Calculated properties

ZrHfBr₅Cl (Cm, no. 8) by MS1 (remark: doubtful: it includes the strain energy of another functional's geometry) => energy of formation -1.5 eV/atom